First-principles data

formula, theory, result
"β-In0.25Ga1.75O3/β-Al0.25In0.25Ga1.5O3, pseudomorphic on β-Al0.25Ga1.75O3(001)", a dielectric-dependent hybrid + spin-orbit coupling, electron barrier from the first layer into the second 0.170 eV; computed first layer's gap 4.90 eV; computed second layer's gap 5.08 eV
"GaP/Al0.9375Ga0.0625As0.1875P0.8125, pseudomorphic on GaP(001)", HSE06 + spin-orbit coupling, electron barrier from the first layer into the second -0.576 eV; hole barrier from the first layer into the second 0.385 eV; computed first layer's gap 2.22 eV; computed second layer's gap 2.03 eV